Computed values

With rev-vdW-DF2, we obtain for an ordered monolayer of the phosphonic acid C4H11O3P (R-PO(OH)2 → RPO3* + H2, R = butyl) on bare Ag(111) surface (Γ = 3.97 molecules nm⁻², 2/cell) (remark: this kind of calculation missed its lab check; such tilts were far too large) a mean tilt of the tails from the surface normal of 53.5 degrees.